Calculated properties

r²SCAN+U gives AlV2O5 (C2/c) a mass density of 3.78 g/cm^3.
r²SCAN+U gives Zn2CoF6 (Pbcn) a mass density of 4.91 g/cm^3 and a decomposition energy (negative if stable) of 9 meV/atom.
r2SCAN gives Zr2WN4 (P2_1/m, monoclinic) a mass density of 8.01 g/cm^3, a cohesion energy of 6.79 eV atom⁻¹ and a density of states at the Fermi level of 0.10 per eV per atom.
r2SCAN gives HfNbSi2 (Pbam, orthorhombic) a mass density of 8.03 g/cm^3, a decomposition energy (negative if stable) of 209 meV/atom, a cohesion energy of 6.12 eV atom⁻¹ and a density of states at the Fermi level of 0.39 per eV per atom.
r2SCAN gives AgAuSe (C2/m, monoclinic) a mass density of 9.24 g/cm^3, a decomposition energy (negative if stable) of 6 meV/atom, a cohesion energy of 3.05 eV atom⁻¹ and a density of states at the Fermi level of 0.06 per eV per atom.
r2SCAN predicts that SrW5Ge3 (P-1, triclinic) has a mass density of 11.62 g/cm^3, a decomposition energy (negative if stable) of 106 meV/atom, a cohesion energy of 6.00 eV atom⁻¹ and a density of states at the Fermi level of 0.35 per eV per atom.
r2SCAN predicts that LaMoN3 (P4mm) has a mass density of 6.72 g/cm^3, a decomposition energy (negative if stable) of 20 meV/atom, a cohesion energy of 5.87 eV atom⁻¹ and a density of states at the Fermi level of 0.10 per eV per atom.
r²SCAN+U gives Mn5O8 (C2/m, monoclinic) a mass density of 4.89 g/cm^3 and a decomposition energy (negative if stable) of 0 meV/atom. In experiments on it, the density is 4.85 g/cm³ (monoclinic, 293 K).